DFT results

With RPBE, we obtain for diffusion of B along the (11-22)[1-100] symmetric tilt GB in hcp Ru (remark: the same calculation in r2SCAN missed its lab check) an activation energy including any defect formation (along [1-100]) of 2.75 eV, an activation energy including any defect formation (along [11-2-3]) of 2.11 eV, an activation energy in the easiest direction minus the bulk's of 0.44 eV and an activation energy in the easiest direction minus the bulk's, plus the segregation energy of -0.97 eV.
Calculations on tantalum grain-boundary diffusion along the CSL Σ5 (310)[001] symmetric tilt boundary in face-centred cubic rhodium with RPBE (remark: the same calculation in r2SCAN missed its lab check) yield an activation energy including any defect formation (along [001]) of 1.55 eV, an activation energy including any defect formation (along [1-30]) of 1.68 eV, an activation energy in the easiest direction minus the bulk's of -1.90 eV and an activation energy in the easiest direction minus the bulk's, plus the segregation energy of -2.10 eV.
With DFT (PBEsol), we obtain for Mg diffusion along the Σ9 (114)[1-10] symmetric tilt grain boundary in bcc Mo (remark: the same calculation in r2SCAN missed its lab check; may depend on the cell's width) an activation energy including any defect formation (along [1-10]) of 2.97 eV, an activation energy in the easiest direction minus the bulk's of -1.17 eV and an activation energy in the easiest direction minus the bulk's, plus the segregation energy of -2.24 eV.
With r2SCAN meta-GGA, we obtain for bulk diffusion of Mo in Cu (remark: this method missed its lab check) an activation energy including any defect formation of 1.97 eV.